At the DFT-r2SCAN level, UTaN2 (P63/mmc, #194) shows an average volume per atom of 12 Å³ per atom.